{"compound": "amorphous In-Zn-O with In:Zn = 5:1", "system": "random atom, defect-free", "method": "r2SCAN ΔSCF", "remark": "not checked against measurements; a learned potential made the glass", "core-level Zn 2p binding-energy shift (relative to its element's mean in the defect-free film, lowest of 4 sites) [eV]": -0.31, "core-level Zn 2p binding-energy shift (relative to its element's mean in the defect-free film, highest of 4 sites) [eV]": 0.20, "scatter (1σ) of the core-level Zn 2p binding-energy shift (over 4 sites) [eV]": 0.23}
{"compound": "amorphous InGaZnO4", "system": "Zn atom (neighbours O at 2.00, 2.12, 2.14 and 2.15 Å; H at 1.72 Å; nearest metal In at 3.07 Å; 1.72 Å from the defect) at an O vacancy holding two H (charge +2; as one H on metal and a hydroxyl; the missing O was bonded to 2 Ga and 1 Zn; nearest metals Ga at 2.0 Å, Zn at 2.1 Å, Ga at 2.5 Å, Ga at 3.1 Å and In at 3.4 Å)", "method": "HSE06 ΔSCF on r2SCAN geometries", "remark": "not checked against measurements; a learned potential made the glass; without the cell's charged background, about 0.2 eV higher per unit of positive charge", "core-level Zn 2p binding-energy shift (relative to its element's mean in the defect-free film) [eV]": 0.16}
{"compound": "amorphous Ga-Zn-O with Ga:Zn = 1:5", "system": "Zn atom (with a share of the trapped electrons; neighbours O at 2.05, 2.07 and 2.21 Å; nearest metal Zn at 2.50 Å; 2.33 Å from the defect) at interstitial H (charge -1; as a hydroxyl; nearest metals Zn at 2.3 Å, Zn at 2.4 Å, Ga at 2.5 Å, Zn at 2.5 Å and Zn at 2.6 Å)", "method": "r2SCAN ΔSCF", "remark": "not checked against measurements; a learned potential made the glass; it may ionize in a larger cell; metals trap two of the electrons, and in HSE06 such forms are almost never as stable as charge +1; includes a lasting rearrangement of the glass; without the cell's charged background, about 0.2 eV higher per unit of positive charge", "core-level Zn 2p binding-energy shift (relative to its element's mean in the defect-free film) [eV]": -0.07}
{"compound": "wurtzite ZnO", "space_group": "P63mc", "system": "Cu on Zn's site next to a vacancy of O, charge -1, atom: Zn with 4 O at 1.95 to 1.99 Å, 3.2 Å from the defect", "method": "PBEsol ΔSCF on r2SCAN geometries", "remark": "such values missed their lab check, which had only other elements", "core-level Zn 2p binding-energy shift (relative to the perfect crystal) [eV]": -0.46}
{"compound": "a-InGaZnO (In:Ga:Zn = 3:1:2)", "system": "Zn atom (neighbours O at 1.87, 1.92, 2.00 and 2.02 Å; nearest metal Zn at 2.86 Å; 2.52 Å from the defect) at interstitial H (charge +1; as a hydroxyl; nearest metals Zn at 2.5 Å, In at 2.5 Å, Zn at 2.7 Å, In at 2.8 Å and Ga at 3.5 Å)", "method": "r2SCAN ΔSCF", "remark": "not checked against measurements; a learned potential made the glass; includes a lasting rearrangement of the glass; without the cell's charged background, about 0.2 eV higher per unit of positive charge", "core-level Zn 2p binding-energy shift (relative to its element's mean in the defect-free film) [eV]": 0.46}
{"compound": "a-Al2O3 on a-InGaZn4O7", "system": "Zn atom (bonded to 3 O at 1.95 to 2.07 Å; 2.0 Å from the defect's centre; 1.1 Å into the amorphous InGaZn4O7 from the interface) at N on O's site with added H (charge 0; 1.7 Å into the amorphous InGaZn4O7 from the interface) in a stack", "method": "r2SCAN ΔSCF on HSE06 geometries", "remark": "atoms' shifts narrowly missed their lab check; one small model of the interface; a lower structure may be missing", "core-level Zn 2p binding-energy shift (relative to the mean line inside the amorphous InGaZn4O7 without the defect) [eV]": 0.26}
{"compound": "amorphous In-Ga-Zn oxide (In:Ga:Zn = 10:1:1)", "system": "Zn atom (neighbours O at 1.89, 1.93, 1.95 and 2.24 Å; nearest metal In at 2.99 Å), defect-free, quenched sample 2", "method": "LAK ΔSCF on r2SCAN geometries", "remark": "not checked against measurements; a learned potential made the glass", "core-level Zn 2p binding-energy shift (relative to its element's mean in the defect-free film) [eV]": 0.06}
{"compound": "amorphous In-Zn oxide (In:Zn = 1:3)", "system": "Zn atom (neighbours O at 1.98, 2.06, 2.08 and 2.32 Å; H at 1.71 Å; nearest metal Zn at 2.82 Å; 1.71 Å from the defect) at interstitial H (charge -1; as H on metal; nearest metals Zn at 1.7 Å, Zn at 1.8 Å, In at 2.7 Å, Zn at 2.7 Å and Zn at 2.9 Å)", "method": "LAK ΔSCF on r2SCAN geometries", "remark": "not checked against measurements; a learned potential made the glass; usually not the lowest form at this charge; without the cell's charged background, about 0.2 eV higher per unit of positive charge", "core-level Zn 2p binding-energy shift (relative to its element's mean in the defect-free film) [eV]": 0.10}
{"compound": "a-InGaZnO (In:Ga:Zn = 1:4:1)", "system": "Zn atom (neighbours O at 1.97, 2.00, 2.01 and 2.02 Å; nearest metal Zn at 3.04 Å), defect-free, quenched sample 2", "method": "r2SCAN ΔSCF", "remark": "not checked against measurements; a learned potential made the glass", "core-level Zn 2p binding-energy shift (relative to its element's mean in the defect-free film) [eV]": 0.01}
{"compound": "amorphous In-Ga-Zn oxide (In:Ga:Zn = 1:1:4)", "system": "Zn atom (with a share of the trapped electrons; neighbours O at 1.92, 1.96 and 1.98 Å; nearest metal Ga at 2.41 Å; 2.19 Å from the defect) at interstitial H (charge -1; as a hydroxyl; nearest metals Zn at 2.2 Å, Zn at 2.4 Å, Zn at 2.4 Å, Ga at 2.6 Å and In at 2.9 Å)", "method": "r2SCAN ΔSCF", "remark": "not checked against measurements; a learned potential made the glass; it may ionize in a larger cell; metals trap two of the electrons, and in HSE06 such forms are almost never as stable as charge +1; without the cell's charged background, about 0.2 eV higher per unit of positive charge", "core-level Zn 2p binding-energy shift (relative to its element's mean in the defect-free film) [eV]": -0.61}
{"compound": "a-InGaZnO (In:Ga:Zn = 2:1:1)", "system": "Zn atom (neighbours O at 1.90, 1.95 and 2.02 Å; H at 1.68 Å; nearest metal Zn at 2.63 Å; 1.68 Å from the defect) at interstitial H (charge -1; as H on metal; nearest metals Zn at 1.7 Å, Zn at 1.7 Å, In at 2.5 Å, Ga at 3.0 Å and Zn at 3.2 Å)", "method": "HSE06 ΔSCF on r2SCAN geometries", "remark": "not checked against measurements; a learned potential made the glass; usually not the lowest form at this charge; without the cell's charged background, about 0.2 eV higher per unit of positive charge", "core-level Zn 2p binding-energy shift (relative to its element's mean in the defect-free film) [eV]": -0.56}
{"compound": "a-InGaZnO (In:Ga:Zn = 1:2:1)", "system": "Zn atom (neighbours O at 1.93, 1.94, 1.95 and 2.03 Å; nearest metal Ga at 3.10 Å), defect-free, quenched sample 3", "method": "LAK ΔSCF on r2SCAN geometries", "remark": "not checked against measurements; a learned potential made the glass", "core-level Zn 2p binding-energy shift (relative to its element's mean in the defect-free film) [eV]": -0.42}
{"compound": "a-HfO2 on a-In3GaZn2O8", "system": "Zn atom (bonded to 3 O at 1.90 to 1.92 Å; 2.4 Å into the amorphous In3GaZn2O8 from the interface) in a stack", "method": "r2SCAN ΔSCF on HSE06 geometries", "remark": "atoms' shifts narrowly missed their lab check; one small model of the interface", "core-level Zn 2p binding-energy shift (relative to the mean line inside the amorphous In3GaZn2O8) [eV]": 0.75}
{"compound": "a-InGaZnO (In:Ga:Zn = 3:2:1)", "system": "Zn atom (neighbours O at 1.93, 2.01, 2.09, 2.15 and 2.21 Å; nearest metal In at 3.07 Å), defect-free, quenched sample 1", "method": "LAK ΔSCF on r2SCAN geometries", "remark": "not checked against measurements; a learned potential made the glass", "core-level Zn 2p binding-energy shift (relative to its element's mean in the defect-free film) [eV]": -0.10}
{"compound": "amorphous In-Zn oxide (In:Zn = 1:1)", "system": "Zn atom (with a share of the trapped electrons; neighbours O at 2.02, 2.02 and 2.05 Å; nearest metal In at 2.71 Å; 1.7 Å from the defect) at an O vacancy (charge 0; the missing O was bonded to 2 In and 3 Zn; nearest metals Zn at 1.7 Å, In at 2.0 Å, Zn at 2.2 Å, Zn at 2.6 Å and In at 2.6 Å)", "method": "LAK ΔSCF on r2SCAN geometries", "remark": "not checked against measurements; a learned potential made the glass", "core-level Zn 2p binding-energy shift (relative to its element's mean in the defect-free film) [eV]": 0.08}
{"compound": "a-InGaZnO (In:Ga:Zn = 1:3:6)", "system": "Zn atom (with a share of the trapped electrons; neighbours O at 1.92, 2.17 and 2.19 Å; nearest metal Ga at 2.45 Å; 1.56 Å from the defect) at an O vacancy (charge 0; the missing O was bonded to 1 Ga and 2 Zn; nearest metals Zn at 1.6 Å, Ga at 1.6 Å, Zn at 2.2 Å, Zn at 2.6 Å and Ga at 3.3 Å)", "method": "r2SCAN ΔSCF", "remark": "not checked against measurements; a learned potential made the glass", "core-level Zn 2p binding-energy shift (relative to its element's mean in the defect-free film) [eV]": 0.30}
{"compound": "amorphous Ga-Zn-O with Ga:Zn = 5:1", "system": "Zn atom (neighbours O at 1.86, 1.94 and 1.95 Å; nearest metal Ga at 3.13 Å; 2.93 Å from the defect) at interstitial H (charge +1; as a hydroxyl; nearest metals Ga at 2.5 Å, Ga at 2.5 Å, Zn at 2.6 Å, Zn at 2.9 Å and Ga at 3.1 Å)", "method": "LAK ΔSCF on r2SCAN geometries", "remark": "not checked against measurements; a learned potential made the glass; without the cell's charged background, about 0.2 eV higher per unit of positive charge", "core-level Zn 2p binding-energy shift (relative to its element's mean in the defect-free film) [eV]": 0.99}
{"compound": "amorphous In-Zn-O with In:Zn = 1:2", "system": "Zn atom (neighbours O at 1.93, 2.00 and 2.02 Å; H at 1.69 Å; nearest metal Zn at 3.06 Å; 1.69 Å from the defect) at an O vacancy holding one H (charge +1; as H on metal; the missing O was bonded to 3 In and 1 Zn; nearest metals Zn at 2.1 Å, In at 2.1 Å, In at 2.6 Å, In at 3.1 Å and In at 3.2 Å)", "method": "r2SCAN ΔSCF", "remark": "not checked against measurements; a learned potential made the glass; without the cell's charged background, about 0.2 eV higher per unit of positive charge", "core-level Zn 2p binding-energy shift (relative to its element's mean in the defect-free film) [eV]": 0.00}
{"compound": "a-InGaZnO (In:Ga:Zn = 5:1:3)", "system": "Zn atom (neighbours O at 1.88, 1.97, 1.98 and 2.17 Å; nearest metal In at 2.90 Å; 3.97 Å from the defect) at interstitial H (charge +1; as a hydroxyl; nearest metals In at 2.5 Å, In at 2.5 Å, In at 3.0 Å, In at 3.0 Å and In at 3.0 Å)", "method": "r2SCAN ΔSCF", "remark": "not checked against measurements; a learned potential made the glass; without the cell's charged background, about 0.2 eV higher per unit of positive charge", "core-level Zn 2p binding-energy shift (relative to its element's mean in the defect-free film) [eV]": 0.20}
{"compound": "a-InGaZnO (In:Ga:Zn = 1:1:2)", "system": "Zn atom (neighbours O at 1.98, 1.98 and 2.02 Å; H at 1.61 Å; nearest metal Zn at 2.94 Å; 1.61 Å from the defect) at an O vacancy holding one H (charge -1; as H on metal; the missing O was bonded to 1 In, 1 Ga and 2 Zn; nearest metals Zn at 2.1 Å, In at 2.3 Å, Zn at 2.3 Å, Ga at 2.5 Å and Ga at 3.4 Å)", "method": "LAK ΔSCF on r2SCAN geometries", "remark": "not checked against measurements; a learned potential made the glass; metals trap two of the electrons, and in HSE06 such forms are almost never as stable as charge +1; includes a lasting rearrangement of the glass; without the cell's charged background, about 0.2 eV higher per unit of positive charge", "core-level Zn 2p binding-energy shift (relative to its element's mean in the defect-free film) [eV]": 0.42}
{"compound": "a-InGaZnO (In:Ga:Zn = 4:2:3)", "system": "Zn atom (with a share of the trapped electrons; neighbours O at 1.98, 2.04 and 2.06 Å; nearest metal In at 2.61 Å; 3.67 Å from the defect) at an O vacancy holding one H (charge -1; as H on metal; the missing O was bonded to 3 In and 1 Zn; nearest metals In at 2.2 Å, In at 2.2 Å, Zn at 2.3 Å, In at 2.3 Å and Ga at 3.2 Å)", "method": "r2SCAN ΔSCF", "remark": "not checked against measurements; a learned potential made the glass; it may ionize in a larger cell; metals trap two of the electrons, and in HSE06 such forms are almost never as stable as charge +1; without the cell's charged background, about 0.2 eV higher per unit of positive charge", "core-level Zn 2p binding-energy shift (relative to its element's mean in the defect-free film) [eV]": -0.21}
{"compound": "amorphous Ga-Zn-O with Ga:Zn = 1:1", "system": "Zn atom (with a share of the trapped electrons; neighbours O at 1.99 and 2.01 Å; nearest metal Ga at 2.41 Å; 2.21 Å from the defect) at an O vacancy holding one H (charge -1; as H on metal; the missing O was bonded to 2 Ga and 2 Zn; nearest metals Zn at 1.9 Å, Ga at 2.1 Å, Ga at 2.1 Å, Zn at 2.2 Å and Zn at 3.2 Å)", "method": "LAK ΔSCF on r2SCAN geometries", "remark": "not checked against measurements; a learned potential made the glass; metals trap two of the electrons, and in HSE06 such forms are almost never as stable as charge +1; without the cell's charged background, about 0.2 eV higher per unit of positive charge", "core-level Zn 2p binding-energy shift (relative to its element's mean in the defect-free film) [eV]": 0.24}
{"compound": "amorphous In-Ga-Zn oxide (In:Ga:Zn = 2:1:2)", "system": "Zn atom (neighbours O at 1.98, 2.02 and 2.08 Å; H at 1.59 Å; nearest metal Ga at 2.78 Å; 1.59 Å from the defect) at an O vacancy holding two H (charge 0; as two H on metals; the missing O was bonded to 2 In, 1 Ga and 1 Zn; nearest metals Zn at 1.9 Å, In at 2.2 Å, Ga at 2.3 Å, In at 2.6 Å and Zn at 3.1 Å)", "method": "HSE06 ΔSCF on r2SCAN geometries", "remark": "not checked against measurements; a learned potential made the glass; includes a lasting rearrangement of the glass", "core-level Zn 2p binding-energy shift (relative to its element's mean in the defect-free film) [eV]": 0.70}
{"compound": "amorphous In-Zn oxide (In:Zn = 1:5)", "system": "Zn atom (neighbours O at 1.84, 1.87 and 1.92 Å; nearest metal Zn at 2.89 Å; 2.66 Å from the defect) at an O vacancy (charge +2; the missing O was bonded to 3 In and 2 Zn; nearest metals In at 2.5 Å, In at 2.5 Å, Zn at 2.5 Å, In at 2.6 Å and Zn at 2.7 Å)", "method": "HSE06 ΔSCF on r2SCAN geometries", "remark": "not checked against measurements; a learned potential made the glass; without the cell's charged background, about 0.2 eV higher per unit of positive charge", "core-level Zn 2p binding-energy shift (relative to its element's mean in the defect-free film) [eV]": 0.70}